First-principles data

- Cs3SbS3 [P213]: r2SCAN+rVV10 energy of formation -1.19 eV per atom
- orthorhombic RbCrHfF₇ [Cmc2₁]: r2SCAN+U (remark: the magnetic order is undecided) net moment 0.40 μB per atom
- monoclinic CsSn₂Se₅ [C2]: r2SCAN+rVV10 calculated band gap 1.67 eV
- Sr3Pt17Au5 [R3m]: r²SCAN energy of formation -0.39 eV per atom
- triclinic Na₃SrMnO₅ [P1]: r²SCAN largest atomic moment 1.64 μB, magnetisation 0.00 T, lead of parallel spins over the best other order -1 meV per magnetic atom
- orthorhombic CrNbO₄ [Cmcm]: r2SCAN+U net moment 0.00 μB per atom
- trigonal Ni₂Ag₁₅O₃ [P3̄m1]: PBEsol volume 14.8 Å³ per atom
- orthorhombic LiCaRh₂B₂ [Cmmm]: the learned potential PET-MAD, at its own relaxed structure and not DFT's volume by a learned potential 13.69 Å³ per atom, formation energy by a learned potential -0.420 eV per atom, energy above rivals by a learned potential 171 meV per atom
- CrB-type ThRh: r²SCAN bulk modulus 119 GPa
- hexagonal Zr₂N₂Se [P6₃/mmc]: r²SCAN density 6.27 g/cm³, energy above competing phases -155 meV/atom, cohesive energy 6.59 eV/atom
- IrI3 [C2/m]: HSE06 calculated least direct gap 2.30 eV
- orthorhombic Tl₄HgSeS₂ [Ibam]: r2SCAN+rVV10 net moment 0.00 μB per atom